Relaxed structures from a DFT study of interstitial C near the interface of Al2O3 on 4H-SiC(0001)

They can include metastable forms and reference structures, such as a clean host or a free molecule. Learned potentials proposed many of the starting structures, and made any amorphous part.

A periodic cell (Al50C76H4O81Si75, charge -2), relaxed in HSE06:
286
Lattice="11.0974 0 0 -0.4268 11.0892 0 0.2194 0.2714 24.2736" pbc="T T T"
C 8.163 0.774 0.107
C 10.3 3.064 0.238
C 7.3 3.727 0.225
C 4.269 4.438 0.178
C 6.484 6.647 0.23
C 0.429 8.203 0.207
C 5.577 9.606 0.212
C 0.074 0.053 0.255
C 5.17 1.495 0.319
C 2.261 2.293 0.341
C 1.272 5.178 0.298
C 3.43 7.504 0.276
C 8.667 8.906 0.255
C 9.444 5.968 0.421
C 2.583 10.431 0.353
Si 6.477 0.247 0.799
Si 0.446 1.839 0.842
Si 8.597 2.503 0.78
Si 5.59 3.256 0.824
Si 4.736 6.175 0.757
Si 1.689 6.977 0.81
Si 6.887 8.385 0.798
Si 8.993 10.668 0.821
Si 7.724 5.43 0.895
Si 3.917 9.181 0.934
Si 0.873 9.859 0.927
Si 3.508 1.038 1.008
Si 2.63 4.034 0.97
Si 10.684 4.711 0.999
Si 9.904 7.682 0.966
C 6.464 0.281 2.729
C 8.59 2.5 2.726
C 5.593 3.252 2.747
C 4.733 6.21 2.707
C 1.744 6.939 2.744
C 6.904 8.422 2.722
C 9.026 10.656 2.736
C 0.498 1.776 2.751
C 2.61 4.002 2.829
C 7.726 5.453 2.789
C 9.874 7.689 2.833
C 3.889 9.181 2.804
C 0.903 9.901 2.805
C 3.475 1.036 2.852
C 10.715 4.724 2.856
Si 1.755 0.538 3.416
Si 9.867 1.288 3.374
Si 6.884 2.013 3.357
Si 3.907 2.773 3.428
Si 0.903 3.495 3.432
Si 8.996 4.216 3.412
Si 6.012 4.977 3.377
Si 3.041 5.737 3.394
Si 0.055 6.455 3.435
Si 8.157 7.184 3.398
Si 5.184 7.927 3.362
Si 2.181 8.66 3.405
Si 10.288 9.42 3.413
Si 7.316 10.149 3.364
Si 4.344 10.89 3.421
C 1.753 0.54 5.306
C 9.867 1.287 5.283
C 6.875 2.016 5.272
C 3.896 2.765 5.315
C 0.906 3.492 5.319
C 9.003 4.23 5.307
C 6.015 4.98 5.283
C 3.038 5.725 5.296
C 0.053 6.456 5.321
C 8.154 7.193 5.295
C 5.175 7.93 5.273
C 2.182 8.665 5.301
C 10.288 9.422 5.302
C 7.308 10.149 5.271
C 4.324 10.89 5.307
Si 6.457 0.291 5.907
Si 3.465 1.035 5.919
Si 0.475 1.769 5.926
Si 8.575 2.509 5.914
Si 5.607 3.257 5.914
Si 2.614 3.998 5.927
Si 10.716 4.727 5.928
Si 7.724 5.469 5.914
Si 4.745 6.212 5.916
Si 1.758 6.944 5.935
Si 9.861 7.692 5.916
Si 6.876 8.427 5.909
Si 3.895 9.16 5.915
Si 0.902 9.9 5.92
Si 9.008 10.652 5.909
C 6.444 0.289 7.793
C 3.461 1.036 7.802
C 0.477 1.768 7.811
C 8.566 2.511 7.808
C 5.607 3.261 7.803
C 2.612 3.995 7.817
C 10.715 4.727 7.815
C 7.73 5.476 7.8
C 4.744 6.212 7.809
C 1.756 6.938 7.821
C 9.861 7.696 7.795
C 6.869 8.429 7.798
C 3.887 9.164 7.809
C 0.905 9.894 7.804
C 9.004 10.653 7.794
Si 8.138 0.782 8.432
Si 5.173 1.533 8.418
Si 2.188 2.269 8.44
Si 10.278 2.994 8.427
Si 4.323 4.486 8.441
Si 9.435 5.977 8.435
Si 6.455 6.702 8.446
Si 3.461 7.44 8.448
Si 0.47 8.167 8.44
Si 8.575 8.925 8.428
Si 2.607 10.403 8.439
Si 10.72 11.124 8.425
Si 7.305 3.768 8.459
Si 1.325 5.214 8.458
Si 5.594 9.656 8.451
C 8.113 0.777 10.323
C 5.168 1.546 10.286
C 2.192 2.275 10.347
C 10.262 2.98 10.303
C 4.321 4.481 10.338
C 9.448 5.996 10.305
C 6.458 6.702 10.327
C 3.45 7.438 10.342
C 0.477 8.154 10.329
C 8.569 8.934 10.303
C 2.603 10.414 10.336
C 10.723 11.11 10.306
C 7.308 3.791 10.381
C 1.318 5.198 10.365
C 5.582 9.652 10.353
Si 3.481 1.052 10.942
Si 0.466 1.757 10.889
Si 8.548 2.496 10.898
Si 5.604 3.253 10.949
Si 10.672 4.717 10.938
Si 4.757 6.216 10.937
Si 3.874 9.163 10.949
Si 0.903 9.872 10.936
Si 8.992 10.652 10.903
Si 6.397 0.294 10.969
Si 2.618 3.996 10.955
Si 7.776 5.544 11.031
Si 1.747 6.917 10.964
Si 9.851 7.719 10.95
Si 6.872 8.42 10.986
H 0.482 1.722 12.363
H 4.734 6.196 12.426
O 10.534 4.643 12.515
O 9.067 10.735 12.532
O 6.176 0.367 12.593
O 3.61 1.126 12.607
O 8.435 2.418 12.553
O 5.565 3.152 12.618
O 2.76 4.007 12.631
O 7.976 5.736 12.65
O 1.833 6.879 12.621
O 9.748 7.898 12.596
O 6.916 8.298 12.58
O 3.762 9.258 12.591
O 0.889 9.672 12.572
Al 4.262 10.83 13.496
Al 3.91 2.819 13.613
Al 8.107 7.439 13.558
Al 6.885 2.335 13.74
Al 9.349 4.092 13.691
Al 2.015 8.492 13.673
Al 10.191 9.426 13.69
Al 9.558 1.039 13.755
Al 2.559 5.409 13.954
O 10.318 2.612 14.159
O 10.515 11.13 14.363
O 7.94 1.014 14.588
O 5.047 1.846 14.65
O 7.717 3.768 14.553
O 8.725 8.893 14.61
O 2.724 10.159 14.56
O 2.902 7.081 14.71
O 2.063 1.747 14.776
O 3.882 4.335 14.766
O 0.484 8.75 14.751
Al 1.13 11.1 14.839
O 1.232 4.585 14.932
O 5.213 10.327 15.048
Al 0.71 2.833 15.065
O 9.736 5.227 15.057
O 7.604 6.831 15.225
Al 7.87 5.136 15.726
Al 6.64 11.17 15.765
Al 0.117 5.536 15.961
Al 3.88 9.593 16.031
Al 8.161 8.386 16.23
Al 4.678 1.463 16.342
Al 4.386 4.391 16.47
Al 2.854 7.178 16.48
O 0.986 6.921 16.595
Al 0.404 8.659 16.599
O 0.629 10.696 16.561
O 11.053 2.42 16.654
O 6.197 4.367 16.668
O 6.366 1.392 16.839
O 4.551 7.998 16.838
O 2.34 8.898 16.799
O 7.364 10.008 16.87
O 3.542 11.088 16.951
O 9.732 8.48 17.137
O 4.012 2.815 17.276
O 8.796 5.062 17.312
O 3.217 5.566 17.258
Al 0.309 0.956 17.567
Al 6.882 2.948 17.622
O 0.27 4.788 17.601
Al 10.003 3.597 17.716
O 7.304 7.452 17.724
O 8.557 2.543 17.841
Al 2.005 10.486 17.793
Al 5.641 7.804 18.237
O 1.952 1.103 18.25
Al 1.792 5.284 18.418
Al 8.629 6.45 18.399
O 9.731 11.276 18.538
O 0.615 9.11 18.591
Al 7.152 10.302 18.664
Al 3.184 2.221 18.836
O 5.562 9.506 18.918
Al 9.944 9.003 18.98
O 2.243 3.709 19.196
Al 9.127 1.48 19.31
O 10.45 2.787 19.267
O 6.324 3.507 19.256
O 2.767 10.044 19.29
O 7.426 0.801 19.427
O 9.87 7.192 19.405
O 5.385 6.47 19.537
O 4.627 1.273 19.556
O 1.743 6.623 19.624
O 8.227 9.281 19.578
Al 4.35 10.551 19.738
O 8.169 5.505 19.806
Al 1.858 8.508 19.808
Al 6.501 5.117 19.995
Al 0.831 3.072 20.178
Al 5.859 2.274 20.477
O 3.451 8.232 20.618
C 1.459 1.329 20.754
O 0.428 4.654 20.895
Al 9.554 6.214 20.954
O 10.196 9.615 20.965
O 9.471 1.048 21.14
Al 4.436 6.946 21.061
Al 11.024 0.254 21.303
O 4.722 3.228 21.37
Al 1.467 5.988 21.409
Al 8.496 9.147 21.39
O 1.41 9.136 21.498
O 4.521 10.366 21.5
O 3.344 5.651 21.667
O 8.359 7.371 21.714
O 7.209 2.337 21.783
O 6.547 5.2 21.816
O -0.048 6.981 21.802
O 5.776 7.871 21.863
O 0.616 2.427 21.982
O 7.233 10.303 21.965
O 9.282 4.629 22.072
Al 3.042 9.4 22.062
Al 8.18 0.907 22.335
Al 2.079 1.201 22.546
Al 7.678 3.948 22.525
Al -0.008 8.646 22.495
Al 5.723 9.565 22.517
Al 10.937 3.971 22.588
Al 3.931 4.156 22.559
Al 6.951 6.792 22.566
O 9.341 9.199 23.135
O 0.119 11.284 23.078
O 2.875 2.684 23.188
O 1.247 5.133 23.157
O 3.607 8.142 23.157
O 2.708 10.905 23.164
H 5.287 1.756 23.502
H 9.736 6.255 23.608

A periodic cell (Al50C76H4O81Si75, charge -3, net moment 1 μB), relaxed in HSE06:
286
Lattice="11.0974 0 0 -0.4268 11.0892 0 0.2194 0.2714 24.2736" pbc="T T T"
C 8.186 0.782 0.119
C 0.071 0.031 0.225
C 7.308 3.732 0.232
C 4.298 4.441 0.188
C 6.495 6.648 0.225
C 0.439 8.223 0.212
C 5.588 9.612 0.207
C 5.186 1.507 0.34
C 2.257 2.322 0.317
C 10.298 3.098 0.277
C 1.284 5.204 0.306
C 3.437 7.511 0.286
C 8.656 8.903 0.269
C 2.621 10.462 0.324
C 9.459 5.983 0.433
Si 6.498 0.251 0.802
Si 0.463 1.83 0.762
Si 8.613 2.515 0.793
Si 4.75 6.184 0.762
Si 1.688 7 0.816
Si 6.893 8.388 0.808
Si 9.009 10.668 0.838
Si 5.611 3.265 0.85
Si 7.739 5.44 0.894
Si 3.929 9.195 0.932
Si 0.894 9.884 0.893
Si 3.497 1.063 0.998
Si 2.638 4.045 0.96
Si 10.696 4.729 1.02
Si 9.92 7.7 0.965
C 6.472 0.283 2.735
C 0.501 1.772 2.718
C 8.593 2.504 2.738
C 4.741 6.214 2.714
C 6.902 8.422 2.733
C 3.481 1.048 2.845
C 5.603 3.258 2.764
C 2.618 4.009 2.825
C 7.735 5.459 2.793
C 1.752 6.947 2.754
C 9.884 7.696 2.841
C 3.898 9.186 2.806
C 0.922 9.912 2.79
C 9.025 10.652 2.751
C 10.725 4.737 2.873
Si 1.757 0.547 3.402
Si 9.878 1.29 3.363
Si 6.892 2.015 3.368
Si 3.911 2.781 3.428
Si 0.909 3.49 3.417
Si 9.004 4.222 3.416
Si 6.021 4.985 3.385
Si 3.045 5.743 3.395
Si 0.064 6.465 3.442
Si 8.166 7.191 3.4
Si 5.188 7.93 3.369
Si 2.188 8.669 3.401
Si 10.303 9.427 3.405
Si 7.319 10.148 3.372
Si 4.348 10.897 3.416
C 1.759 0.546 5.298
C 9.873 1.29 5.278
C 6.877 2.018 5.282
C 3.9 2.77 5.317
C 0.913 3.493 5.312
C 9.008 4.234 5.311
C 6.02 4.984 5.292
C 3.044 5.729 5.301
C 0.06 6.462 5.328
C 8.158 7.197 5.299
C 5.177 7.93 5.282
C 2.188 8.67 5.302
C 10.297 9.428 5.298
C 7.308 10.15 5.279
C 4.326 10.894 5.306
Si 6.457 0.292 5.913
Si 3.467 1.039 5.918
Si 0.48 1.772 5.918
Si 8.58 2.511 5.912
Si 5.609 3.26 5.921
Si 2.618 4.001 5.928
Si 10.724 4.731 5.924
Si 7.729 5.473 5.917
Si 4.748 6.212 5.928
Si 1.764 6.951 5.937
Si 9.867 7.699 5.914
Si 6.878 8.428 5.915
Si 3.898 9.164 5.917
Si 0.908 9.907 5.915
Si 9.012 10.655 5.903
C 6.44 0.287 7.799
C 3.461 1.04 7.803
C 0.479 1.772 7.802
C 8.569 2.511 7.805
C 5.607 3.263 7.812
C 2.617 3.998 7.821
C 10.723 4.731 7.812
C 7.734 5.478 7.802
C 4.745 6.209 7.824
C 1.761 6.943 7.824
C 9.863 7.701 7.792
C 6.868 8.428 7.805
C 3.888 9.165 7.811
C 0.906 9.9 7.799
C 9.003 10.654 7.789
Si 8.134 0.78 8.428
Si 5.172 1.535 8.43
Si 2.187 2.274 8.439
Si 10.282 2.999 8.415
Si 9.44 5.981 8.43
Si 0.472 8.174 8.437
Si 8.575 8.926 8.425
Si 2.608 10.403 8.438
Si 10.719 11.129 8.416
Si 7.306 3.769 8.458
Si 4.325 4.481 8.468
Si 1.333 5.219 8.461
Si 6.457 6.699 8.455
Si 3.465 7.444 8.459
Si 5.591 9.654 8.462
C 8.102 0.773 10.318
C 5.16 1.543 10.297
C 2.182 2.28 10.342
C 10.267 2.988 10.288
C 9.455 5.999 10.299
C 6.462 6.691 10.339
C 0.474 8.166 10.322
C 8.566 8.934 10.299
C 2.599 10.414 10.329
C 10.713 11.117 10.294
C 7.313 3.788 10.37
C 4.323 4.468 10.38
C 1.331 5.204 10.367
C 3.454 7.44 10.35
C 5.575 9.643 10.367
Si 3.466 1.052 10.931
Si 0.459 1.761 10.878
Si 8.555 2.495 10.862
Si 10.688 4.726 10.924
Si 9.853 7.724 10.944
Si 0.896 9.887 10.929
Si 8.984 10.653 10.891
Si 6.378 0.286 10.987
Si 5.619 3.236 11.001
Si 2.613 3.989 10.991
Si 7.788 5.531 11.025
Si 4.756 6.213 10.956
Si 1.745 6.932 10.967
Si 6.871 8.413 10.989
Si 3.862 9.167 10.98
H 0.457 1.726 12.353
H 4.735 6.207 12.445
O 8.472 2.408 12.516
O 10.578 4.659 12.503
O 9.049 10.734 12.52
O 6.141 0.345 12.602
O 3.521 1.112 12.586
O 5.681 3.113 12.64
O 1.807 6.929 12.612
O 9.747 7.903 12.59
O 6.927 8.269 12.579
O 3.712 9.263 12.618
O 0.867 9.721 12.566
O 2.69 3.967 12.678
O 8.027 5.695 12.651
Al 8.12 7.435 13.568
Al 2.05 8.507 13.645
Al 4.237 10.937 13.598
Al 9.534 1.068 13.721
Al 6.995 2.411 13.659
Al 9.352 4.191 13.665
Al 10.17 9.444 13.669
Al 3.498 2.591 13.828
Al 2.541 5.335 14.025
O 10.261 2.655 14.14
O 10.468 11.161 14.354
O 7.907 1.044 14.559
O 7.738 3.801 14.555
O 8.729 8.888 14.608
O 2.72 10.173 14.583
O 4.733 1.587 14.695
O 1.978 1.761 14.683
O 2.897 7.01 14.716
O 0.498 8.824 14.732
Al 1.074 11.006 14.817
O 3.775 4.191 14.859
O 1.172 4.557 14.968
O 9.724 5.312 15.023
Al 0.617 2.831 15.074
O 5.235 10.259 15.068
O 7.573 6.838 15.214
Al 7.879 5.159 15.732
Al 6.623 11.171 15.743
Al 0.072 5.53 16.003
Al 3.889 9.552 16.049
Al 8.159 8.393 16.237
Al 4.638 1.414 16.456
Al 2.821 7.145 16.488
O 0.579 10.663 16.54
O 10.974 2.401 16.639
Al 4.326 4.322 16.554
O 0.948 6.921 16.564
Al 0.369 8.649 16.602
O 6.162 4.353 16.718
O 6.371 1.42 16.817
O 4.532 7.954 16.849
O 2.322 8.867 16.769
O 7.371 10.03 16.857
O 3.566 11.005 17.017
O 9.715 8.427 17.142
O 8.831 5.062 17.286
O 3.174 5.543 17.295
O 3.981 2.764 17.373
Al 0.249 0.932 17.56
O 0.268 4.775 17.64
Al 6.851 2.955 17.674
O 7.309 7.433 17.703
Al 10.025 3.571 17.789
Al 1.964 10.444 17.783
O 8.529 2.602 18.014
O 1.91 1.073 18.145
Al 5.654 7.781 18.22
Al 8.665 6.465 18.378
O 9.621 11.239 18.448
Al 1.785 5.24 18.494
O 0.613 9.097 18.572
Al 7.181 10.315 18.656
O 5.593 9.484 18.882
Al 3.061 2.097 19.021
Al 9.966 9.013 19.093
O 10.592 2.654 19.256
O 6.241 3.476 19.34
O 2.247 3.706 19.271
O 2.759 9.985 19.26
Al 9.183 1.436 19.378
O 9.895 7.171 19.401
O 7.389 0.82 19.502
O 4.695 1.178 19.502
O 5.409 6.456 19.522
O 8.203 9.268 19.576
O 1.752 6.62 19.663
Al 4.346 10.47 19.674
O 8.19 5.473 19.766
Al 1.85 8.498 19.825
Al 6.533 5.115 19.965
Al 0.873 3.034 20.335
Al 6.027 2.047 20.413
O 3.482 8.213 20.614
C 1.955 1.309 20.704
O 0.408 4.687 20.901
O 10.204 9.506 20.932
Al 9.571 6.251 20.96
Al 4.454 6.911 21.044
O 9.57 0.932 21.113
Al 1.423 6.017 21.439
Al 8.523 9.154 21.388
O 1.447 9.105 21.503
O 4.535 10.376 21.46
Al 0.233 0.777 21.581
O 4.663 2.651 21.618
O 3.454 5.53 21.623
O 8.298 7.348 21.646
O 7.31 2.321 21.775
O 6.464 5.127 21.798
O 11.032 7.018 21.836
O 5.759 7.86 21.876
O 0.238 2.516 21.994
O 7.246 10.315 21.965
Al 3.299 1.405 22.062
O 9.232 4.714 22.095
Al 3.057 9.375 22.062
Al 8.296 0.879 22.341
Al 7.688 3.937 22.529
Al -0.046 8.792 22.457
Al 5.747 9.569 22.504
Al 4.031 4.106 22.584
Al 10.864 4.054 22.63
Al 6.939 6.768 22.551
O 2.865 10.946 23.135
O -0.073 11.012 23.102
O 2.834 2.758 23.178
O 1.244 5.177 23.166
O 3.591 8.11 23.161
O 9.259 9.075 23.151
H 5.393 1.796 23.52
H 9.76 6.29 23.621

A periodic cell (Al50C76H4O81Si75, charge -4), relaxed in HSE06:
286
Lattice="11.0974 0 0 -0.4268 11.0892 0 0.2194 0.2714 24.2736" pbc="T T T"
C 8.174 0.791 0.119
C 0.078 0.052 0.236
C 7.314 3.75 0.24
C 4.316 4.497 0.215
C 6.484 6.689 0.176
C 0.449 8.241 0.179
C 5.574 9.656 0.217
C 5.187 1.551 0.345
C 10.303 3.122 0.299
C 1.287 5.244 0.321
C 3.485 7.561 0.251
C 8.658 8.928 0.25
C 2.613 10.533 0.276
C 2.253 2.401 0.351
C 9.462 6.007 0.421
Si 6.484 0.269 0.801
Si 0.466 1.86 0.773
Si 8.614 2.527 0.793
Si 4.761 6.24 0.766
Si 1.728 7.046 0.768
Si 6.878 8.438 0.765
Si 9.008 10.689 0.828
Si 5.617 3.301 0.858
Si 7.735 5.478 0.861
Si 9.924 7.727 0.939
Si 3.91 9.244 0.884
Si 0.911 9.912 0.86
Si 3.496 1.108 0.988
Si 2.65 4.105 0.988
Si 10.701 4.762 1.021
C 6.474 0.323 2.74
C 0.507 1.806 2.726
C 8.597 2.534 2.74
C 4.752 6.256 2.719
C 1.772 6.988 2.73
C 6.909 8.456 2.713
C 9.032 10.685 2.745
C 3.484 1.096 2.841
C 5.609 3.296 2.772
C 2.628 4.057 2.846
C 7.737 5.496 2.773
C 9.894 7.729 2.821
C 3.895 9.239 2.793
C 0.934 9.942 2.771
C 10.73 4.771 2.875
Si 5.189 7.981 3.348
Si 1.766 0.578 3.391
Si 9.884 1.321 3.361
Si 6.896 2.049 3.368
Si 3.917 2.822 3.432
Si 0.916 3.527 3.418
Si 9.007 4.258 3.403
Si 6.028 5.026 3.381
Si 3.056 5.79 3.395
Si 0.08 6.504 3.421
Si 8.171 7.228 3.377
Si 2.201 8.708 3.386
Si 10.313 9.46 3.385
Si 7.322 10.181 3.357
Si 4.349 10.936 3.408
C 1.766 0.578 5.292
C 9.88 1.323 5.278
C 6.883 2.053 5.284
C 3.907 2.806 5.323
C 0.92 3.527 5.314
C 9.014 4.268 5.305
C 6.028 5.019 5.29
C 3.05 5.767 5.304
C 0.07 6.497 5.314
C 8.165 7.23 5.285
C 5.182 7.968 5.272
C 2.193 8.704 5.295
C 10.304 9.46 5.285
C 7.314 10.183 5.271
C 4.33 10.933 5.303
Si 6.462 0.325 5.905
Si 3.473 1.073 5.915
Si 0.488 1.804 5.913
Si 8.587 2.544 5.907
Si 5.616 3.295 5.922
Si 2.625 4.038 5.929
Si 10.732 4.766 5.915
Si 7.737 5.507 5.91
Si 4.756 6.249 5.92
Si 1.77 6.987 5.933
Si 9.874 7.73 5.897
Si 6.884 8.461 5.9
Si 3.903 9.2 5.905
Si 0.915 9.94 5.902
Si 9.019 10.685 5.892
C 6.447 0.318 7.794
C 3.467 1.071 7.803
C 0.488 1.803 7.8
C 8.577 2.542 7.803
C 5.613 3.294 7.817
C 2.623 4.031 7.827
C 10.731 4.764 7.808
C 7.742 5.507 7.798
C 4.751 6.237 7.819
C 1.764 6.976 7.822
C 9.868 7.73 7.779
C 6.874 8.457 7.793
C 3.895 9.197 7.801
C 0.912 9.935 7.786
C 9.01 10.683 7.782
Si 8.142 0.809 8.422
Si 5.18 1.563 8.429
Si 2.195 2.306 8.443
Si 10.291 3.03 8.409
Si 9.448 6.01 8.425
Si 6.463 6.729 8.445
Si 3.473 7.476 8.447
Si 0.473 8.213 8.422
Si 8.58 8.953 8.414
Si 2.613 10.432 8.43
Si 10.725 11.159 8.409
Si 7.314 3.798 8.457
Si 4.331 4.511 8.476
Si 1.34 5.251 8.469
Si 5.598 9.683 8.45
C 8.111 0.797 10.313
C 5.168 1.565 10.298
C 10.278 3.017 10.281
C 9.462 6.024 10.297
C 6.465 6.717 10.325
C 3.463 7.47 10.332
C 0.468 8.213 10.299
C 8.568 8.955 10.287
C 2.604 10.437 10.32
C 10.718 11.148 10.288
C 2.191 2.307 10.35
C 7.322 3.81 10.37
C 4.331 4.491 10.398
C 1.339 5.238 10.385
C 5.585 9.669 10.355
Si 3.474 1.069 10.93
Si 0.465 1.788 10.875
Si 8.57 2.518 10.856
Si 10.692 4.751 10.932
Si 1.744 6.991 10.944
Si 9.858 7.75 10.934
Si 0.9 9.922 10.931
Si 8.991 10.67 10.88
Si 6.387 0.305 10.984
Si 5.633 3.253 11.012
Si 2.62 4.014 11.021
Si 7.788 5.558 11.018
Si 4.761 6.245 10.955
Si 6.876 8.434 10.983
Si 3.873 9.192 10.963
H 0.457 1.745 12.35
H 4.747 6.257 12.441
O 8.51 2.409 12.511
O 10.567 4.648 12.51
O 9.055 10.723 12.512
O 6.159 0.349 12.602
O 3.53 1.09 12.583
O 5.719 3.098 12.647
O 7.995 5.728 12.637
O 1.765 7.08 12.558
O 9.748 7.91 12.578
O 6.927 8.288 12.574
O 3.743 9.284 12.602
O 0.881 9.788 12.574
O 2.697 3.94 12.715
Al 7.036 2.388 13.638
Al 8.088 7.401 13.569
Al 2.038 8.519 13.608
Al 4.269 10.888 13.613
Al 9.542 1.02 13.73
Al 9.398 4.12 13.699
Al 10.128 9.403 13.682
Al 3.473 2.461 13.876
O 10.287 2.589 14.156
Al 2.593 5.144 14.164
O 10.429 11.096 14.401
O 7.914 1.011 14.543
O 7.772 3.766 14.549
O 8.705 8.829 14.615
O 2.741 10.076 14.608
O 4.691 1.443 14.727
O 1.959 1.638 14.69
O 2.892 6.824 14.711
O 0.505 8.805 14.717
Al 1.049 10.87 14.816
O 3.807 4.021 14.92
O 1.185 4.421 15.044
Al 0.621 2.711 15.126
O 9.757 5.233 15.05
O 5.269 10.182 15.066
O 7.586 6.766 15.222
Al 6.659 11.102 15.727
Al 7.908 5.097 15.765
Al 3.935 9.438 16.05
Al 0.08 5.429 16.061
Al 8.138 8.316 16.261
Al 4.654 1.296 16.499
O 0.957 6.84 16.543
Al 2.847 7.03 16.484
Al 4.374 4.196 16.618
Al 0.366 8.552 16.604
O 0.581 10.543 16.552
O 10.973 2.3 16.679
O 6.212 4.236 16.73
O 4.562 7.83 16.728
O 6.399 1.327 16.806
O 2.356 8.765 16.803
O 7.466 10.002 16.827
O 9.719 8.309 17.136
O 3.639 10.859 17.102
O 8.869 5.033 17.317
O 3.183 5.416 17.325
O 4.015 2.649 17.396
Al 0.277 0.828 17.57
Al 6.893 2.833 17.691
O 0.309 4.668 17.692
O 7.255 7.416 17.735
Al 1.974 10.332 17.803
Al 10.064 3.483 17.866
O 8.581 2.514 18.029
O 1.948 0.974 18.083
Al 5.471 7.685 18.283
Al 8.655 6.474 18.384
O 9.693 11.118 18.498
Al 1.832 5.055 18.56
O 0.673 8.981 18.56
Al 7.243 10.226 18.624
O 5.651 9.464 18.754
Al 3.038 1.882 19.128
Al 10.021 8.987 19.154
O 10.634 2.52 19.32
O 6.328 3.363 19.349
O 2.27 3.516 19.346
Al 9.198 1.314 19.411
O 5.533 6.181 19.428
O 9.885 7.165 19.434
O 2.733 10.01 19.394
O 7.425 0.73 19.465
O 4.745 1.138 19.496
O 3.77 7.821 19.473
Al 4.436 10.429 19.539
O 8.262 9.251 19.62
O 1.683 6.445 19.699
Al 2.006 8.258 19.652
O 8.276 5.413 19.785
Al 6.642 4.974 19.978
Al 6.003 2.012 20.453
Al 0.913 2.868 20.456
Al 4.428 6.828 20.722
C 2.039 1.094 20.809
O 0.51 4.531 20.991
Al 9.503 6.25 20.98
O 10.288 9.481 20.979
O 9.495 0.749 21.153
O 4.347 10.256 21.302
Al 2.478 10.398 21.329
O 1.676 8.815 21.386
Al 8.491 9.177 21.439
Al 1.401 5.954 21.474
Al 11.27 0.688 21.617
O 4.615 2.761 21.619
O 3.421 5.627 21.606
O 8.25 7.35 21.669
O 5.626 7.735 21.674
O 7.264 2.248 21.801
O 6.482 5.044 21.804
O 10.996 6.941 21.834
O 11.168 2.404 22.03
O 7.051 10.184 21.995
O 9.235 4.678 22.102
Al 3.201 1.687 22.166
Al 8.169 0.734 22.355
Al 0.053 8.682 22.41
Al 6.832 6.761 22.48
Al 5.324 9.372 22.531
Al 7.702 3.884 22.55
Al 10.853 3.997 22.64
Al 4.076 4.258 22.598
O 9.275 9.123 23.137
O 0.009 10.985 23.133
O 2.837 11.198 23.122
O 2.765 3.008 23.219
O 1.225 5.202 23.2
O 3.816 8.395 23.204
H 5.396 1.834 23.525
H 9.771 6.298 23.61
